Calculated properties

Within DFT (LDA), PdAu₂Sn₄ (R3̄m, rhombohedral) (remark: doubtful: it includes the strain energy of another functional's geometry) is found to have an E_form of -0.26 eV atom⁻¹. CaAg₂GaS₄ (I4̄2m, tetragonal) was studied in DFT-PBEsol, where its bulk modulus B equals 62 GPa. Within DFT-PBEsol, MoNbW2C2 (Pm) is found to have a bulk modulus B of 297 GPa. SrBeAsH (P3m1, trigonal) was studied in HISS+SOC, where its volume equals 16.2 Å^3/atom. Within HSE03, Y₄RuCo (I422, tetragonal) (on the lattice of Sc4RuCo) (remark: without LO-TO splitting) is found to have a top zone-centre optical mode of 245 cm-1. CoAsS₄ (C2/m, monoclinic) was studied in r2SCAN+rVV10, where its volume equals 18.1 Å^3/atom. Ga₅P₂As₃ (I4̄m2, tetragonal) was studied in MACE-MPA-0 (machine-learned potential), where its E_form equals -0.38 eV atom⁻¹. Mn₂Co₃In (Cmmm, orthorhombic) was studied in HISS (remark: doubtful), where its volume equals 15.4 Å^3/atom. Within PET-MAD-S 1.6 (machine-learned potential), Zn4S2SeTe (I-42m) is found to have a volume of 22.5 Å^3/atom. Ga₂Te₃ (R3̄m, rhombohedral) was studied in rVV10, where its frequency of the lowest Γ-point optical mode (negative values denote imaginary frequencies) equals -43.22 cm-1. Mg₃ZnO₄ (Pmmm, orthorhombic) (at 8 GPa) was studied in DFT-r2SCAN, where its directionally averaged lattice thermal conductivity κL at 300 K equals 29.77 W/m-K and its isotopically pure lattice thermal conductivity κ_pure at 300 K, averaged over x, y and z equals 31.32 W/m-K. Within DFT-PBEsol, Fe₈Co₂AlSn (I4/mmm, tetragonal) is found to have an E_form of -0.01 eV atom⁻¹.